ScZr2Rh4Zn in No. 166, (11-20) plane strained biaxially by +3%, remaining dimensions unchanged by PET-MAD-S 1.6 (machine-learned potential) => strain energy per atom 28.58 meV per atom, average in-plane normal stress (+ tensile, − compressive) 8.643 GPa
Ti3Co2Si3 in No. 63, uniaxial ε_[010] = +2.4%, ε_⊥ = 0 by PET-OMat-S (machine-learned potential) => strain energy per atom 5.927 meV per atom, uniaxial stress (+ tensile, − compressive) 5.657 GPa
FeCo2Ga4 in No. 139, (001) plane strained biaxially by +2.4%, remaining dimensions unchanged by PET-OMat-S (machine-learned potential) => strain energy per atom 14.89 meV per atom, average in-plane normal stress (+ tensile, − compressive) 7.010 GPa
Al4ZrTi2O12 in No. 148, uniaxial ε_[11-20] = +3%, ε_⊥ = 0 by r²SCAN => strain energy per atom 10.46 meV per atom, uniaxial stress (+ tensile, − compressive) 11.63 GPa
Ti9O17 in P-1, +2% biaxial strain in the (010) plane, other dimensions held by r²SCAN (remark: doubtful) => strain energy per atom 12.14 meV per atom
stannite-type Cu2CdGeTe4, (001)-plane biaxial strain: +2.4% by SOGGA => strain energy per atom 5.375 meV per atom, average in-plane normal stress (+ tensile, − compressive) 1.318 GPa
NiPt in P2/m, +3% uniaxial strain along [001] by MEAM (force field) => strain energy per atom 7.006 meV per atom, uniaxial stress (+ tensile, − compressive) 5.640 GPa
wurtzite InSb, under +3.38% shear between [11-20] and [0001] by BLYP => strain energy per atom 1.964 meV per atom, stress in shear 0.475 GPa